{"formula": "corundum (aluminum(III) oxide)", "case": "gallium-magnesium pair (Ga_{Al}–Mg_{Al}), charge 0, spin 1/2, about C1 symmetry, nucleus: O with 3 Al at 1.87 to 2.01 Å and 1 Ga at 1.89 Å, 2.85 Å from the atom with the most spin", "xc": "r2SCAN on HSE06 geometries", "electric quadrupole interaction constant eQV_zz/h of O-17 [MHz]": -2.93, "spin density integrated over the atom's Voronoi cell [electrons]": 0.026}
{"formula": "baddeleyite-type hafnium(IV) oxide", "case": "carbon-tin pair (C_{O}–Sn_{Hf}), charge -1, spin 1/2, on the O site with 4 Hf at a mean 2.20 Å, about C1 symmetry, nucleus: O with 4 Hf at 2.14 to 2.23 Å, 2.73 Å from the atom with the most spin", "xc": "r2SCAN on HSE06 geometries", "remark": "this charge is never the stable one", "electric quadrupole interaction constant eQV_zz/h of O-17 [MHz]": -0.76, "spin density integrated over the atom's Voronoi cell [electrons]": 0.025}